DFT results

An ordered monolayer of the thiol C11H25NS (R-SH → RS* + ½ H2, R = 11-aminoundecyl) on Co(0001) (clean surface) (coverage 5.44 molecules nm⁻², 2 per surface cell) was studied in optB88-vdW on rev-vdW-DF2 geometries (remark: this kind of calculation missed its lab check; such changes were mostly too negative; noisy by about 0.05 eV), where its change in work function after coating (Δφ) equals -1.53 eV. Within BEEF-vdW on rev-vdW-DF2 geometries, an ordered monolayer of the aminosilane C8H21NSi (O-H* + R-SiMe2(NMe2) → O-SiMe2R* + HNMe2, R = butyl) on OH-terminated 4H-SiC(0001), one OH per outermost Si atom (coverage 2.44 molecules nm⁻², 1 per surface cell) (remark: this kind of calculation missed its lab check; on the hexagonally stacked one of this polytype's two terraces; such changes were mostly too negative; the uncoated slab has two close forms, which differ in work function) is found to have a Φ_coated − Φ_uncoated (step in E_vac at zero band bending) of -0.24 eV. Within r²SCAN+rVV10 on rev-vdW-DF2 geometries, an ordered monolayer of the thiol C10H5F17S (R-SH → RS* + H*, R = 1H,1H,2H,2H-perfluorodecyl, H* on a surface anion) on clean GaN(10-10) surface (coverage 3.04 molecules nm⁻², 1 per surface cell) (remark: this kind of calculation missed its lab check; such changes were mostly too negative) is found to have a Φ_coated − Φ_uncoated (step in E_vac at zero band bending) of 0.21 eV. Within optB88-vdW on rev-vdW-DF2 geometries, an ordered monolayer of the carboxylic acid C7H5F9O2 (R-COOH → RCOO* + ½ H2, R = 1H,1H,2H,2H-perfluorohexyl) on bare Al(111) (2.42 molecules per nm², 1 per cell) (remark: this kind of calculation missed its lab check; such changes were mostly too negative; noisy by about 0.05 eV; a thicker slab binds a little more weakly) is found to have a change in work function after coating (Δφ) of -0.75 eV.